crystal	symmetry	system	functional	remark	relative energy taking the P3m1 atomic ordering with 20% unlike-species pairs as zero [meV atom⁻¹]
CdMg2ZnS4	P3m1	P3m1 order with 30% unlike pairs	B3PW91	doubtful: it includes the strain energy of another functional's geometry	-0.265
HfWSi2C4	P3m1	P3m1 order with 40% unlike pairs	PET-OMAD-S (machine-learned potential)	-	91.34